[optB88-vdW] Mg3Y3Ir2Au (10-10) surface [P-62m], 19.1 Å film (remark: doubtful: it includes the strain energy of another functional's geometry): surface energy per unit area = 1.29 J/m2
[DFT-r2SCAN] Ag5ZnAs [P4/mmm]: lattice parameter a = 4.372 Å, unit cell dimension c = 6.687 Å, crystallographic density Dx = 8.830 g cm⁻³, mean nearest-neighbour distance = 2.728 Å, average distance between As and its 8 nearest neighbours = 2.696 Å
[r2SCAN+SOC] SrLa3MgIn3 [R3m] (remark: doubtful: it includes the strain energy of another functional's geometry): formation energy = -0.52 eV per atom
[DFT-HSE06] SnGe2Si4 [P1], Sb substituting for Sn (next to 1 Ge, 1 Si and 2 Sn), 1 in 4: substitution energy = 0.53 eV
[DFT-r2SCAN] CsK3Mg2Pb2 [Pm], Sc replacing Mg, 1 in 8: substitution energy = 1.11 eV
[HSEsol] In3P2As [C2], (100) surface, 18.9 Å film: calculated minimum vertical band gap = 1.420 eV
[DFT-HSE06] Mg3Au2In4 [C2/m]: calculated energy band gap = 0.00 eV
[DFT (LDA)] Sc3CoIn3Ge2 [P31m], Pb replacing Ge, 1 in 6 (remark: doubtful: it includes the strain energy of another functional's geometry): substitution energy = 1.07 eV